Calculated properties

formula & space group & case & functional & remark & E_form (E_F at midgap) [eV] \\
\hline
Bi4Ti3O12 & Pc & Ti on Bi's site, site 2a at 0.45 0.25 0.74, in the growth that favours it most & r²SCAN with HSE06 band edges & - & 0.92 \\
ordered Cd0.8Zn0.2Se & #160 & cadmium self-interstitial, growth conditions most conducive to defect formation & r²SCAN+rVV10 with HSE06 band edges & further charges may be stable & 0.35 \\
Ba2NdSbO6 & R-3 & La on Ba's site, in the growth that favours it most & r²SCAN with HSE06 band edges & - & 0.62 \\
CdZnO2 & Pna21 & interstitial Cd, in the growth that favours it most & r²SCAN with HSE06 band edges & further charges may be stable & 0.05 \\
Dy2OS2 & Pnma & O on S's site, site 4c at 0.4 0.25 0.01, in the growth that favours it most & r²SCAN with HSE06 band edges & - & 1.24 \\
palmierite-type Ba3(PO4)2 & - & substitutional europium impurity at the barium site, Wyckoff site 3a, (x, y, z) = (0, 0, 0), atomic chemical potentials minimizing the defect formation energy & r²SCAN with HSE06 band edges & - & 0.32 \\
K3(CO3)F & #167 & potassium self-interstitial, growth conditions most conducive to defect formation & r²SCAN with HSE06 band edges & further charges may be stable & 0.73 \\
Sr2ScSbO6 & P21/c & Sr on Sc's site, in the growth that favours it most & r²SCAN with HSE06 band edges & further charges may be stable & 0.55 \\
MgCdO2 & Cm & interstitial Cd, in the growth that favours it most & r²SCAN with HSE06 band edges & further charges may be stable & 0.44 \\
Sr4AlNbO8 & #14 & antisite aluminum on the niobium sublattice, growth conditions most conducive to defect formation & r²SCAN with HSE06 band edges & further charges may be stable & 0.23 \\
Au2(SeO3)2(SeO4) & Cmc21 & K on Au's site, in equilibrium with the phases into which the crystal would decompose & r²SCAN+rVV10 with HSE06 band edges & further charges may be stable & 4.08 \\
ordered Ga0.5Al0.5P & #160 & aluminum self-interstitial, growth conditions most conducive to defect formation & r²SCAN with HSE06 band edges & further charges may be stable & 3.00 \\